First-principles data

Compound  Case  Theory  Remark  O 1s binding energy shift without final-state effects, relative to the O average in the defect-free film [eV]  Initial-state ΔBE(O 1s) vs. the same atom without the defect [eV]
InGaZnO4 quenched into the amorphous state at 3 K ps⁻¹  O atom (bonded to 1 In, 1 Ga and 1 Zn; to 2 In, 1 Ga and 1 Zn without the defect; 3.60 Å from the defect) at an O vacancy holding two H (charge +2; as one H on metal and a hydroxyl; the missing O was bonded to 2 In, 1 Ga and 1 Zn; nearest metals Ga at 1.9 Å, Zn at 2.1 Å, In at 2.3 Å, In at 2.5 Å and Zn at 3.3 Å)  r²SCAN  not checked against measurements; a learned potential made the glass; without the cell's charged background, about 0.2 eV higher per unit of positive charge; with the core hole its sign may differ  0.26  0.06